DFT results

MgCd$_2$Zn$_3$S$_6$ (space group Pmm2) by PET-OMAD-S+D3(BJ) (machine-learned potential) → softest optical mode frequency at q = 0 (negative if unstable) 38.98 cm⁻¹, lattice thermal conductivity at 300 K, averaged over x, y and z 7.739 W m-1 K-1, lattice thermal conductivity (κ$_{xx}$ + κ$_{yy}$ + κ$_{zz}$)/3 at 300 K with one isotope per element 8.077 W m-1 K-1
Ba$_2$IrZnN (space group P4/mmm) by GGA-PBEsol (remark: without LO-TO splitting) → top zone-centre optical mode 821 cm⁻¹